PtNi3Si4 (R3), -4.5% biaxial strain in the (0001) plane by GGA-PBEsol -> N(E) within ~0.2 eV of E_F 0.439 states/eV per atom, total energy per atom referenced to zero strain 29.62 meV atom⁻¹, average in-plane normal stress (+ tensile, − compressive) -9.022 GPa
hexagonal BN, +3% uniaxial strain along [0001], other dimensions held by non-SCC DFTB+LJ (tight binding) -> CBM effective mass 0.60 m_e
trigonal MnFePtNi9 (P3m1, #156) by GGA-PBE -> cell parameter a 5.082 Å, unit-cell edge length c 6.229 Å, density ρ 9.940 g/cc, mean NN distance 2.502 Å
Ba3Ti2ZrO9 (Cmmm) by GGA-PBE -> CBM effective mass 0.66 m_e
double perovskite Ba2MgOsO6, at 3 GPa by r²SCAN -> calculated electronic band gap 0.00 eV
SiGe (Pmma), +3.6% uniaxial strain along [001] by Tersoff (force field) -> softest optical mode frequency at q = 0 (negative if unstable) 183.2 cm⁻¹
defect chalcopyrite HgGa2Se4 by MS2 -> CBM effective mass 0.14 m_e
monoclinic CoV2Se4 (C2/m, #12), +1% uniaxial strain along [100] by DFT-LDA -> mean atomic volume 16.0 A^3/atom
ReSSe (P-3m1), +2% biaxial strain in the (0001) plane by rev-vdW-DF2 -> N(E) within ~0.2 eV of E_F 0.693 states/eV per atom
hexagonal V2WMoS8 (P-6m2, #187) by PBE+D3(BJ) -> magnetic moment 0.13 μB/atom
Ta2NS (Amm2) by PET-OMAD-S (machine-learned potential) -> mean atomic volume 13.8 A^3/atom
monoclinic Sn3Cd3SeS2Te3 (Cm, #8) by rev-vdW-DF2 -> N(E) within ~0.4 eV of E_F 0.145 states/eV per atom
ScGa2AlN4 (Pm) by GGA-PBE -> mean atomic volume 12.2 A^3/atom
orthorhombic Cs2Se3 (Cmc2_1, #36) by GGA-PBEsol (remark: doubtful) -> static dielectric constant κ 9.5
orthorhombic Zr3Si3N8 (Imm2, #44) by GGA-PBE -> formation enthalpy -0.96 eV/atom
Ti2CSn MAX phase, +6.75% shear strain between [0001] and [1-100] by PW91 -> N(E) within ~0.2 eV of E_F 0.488 states/eV per atom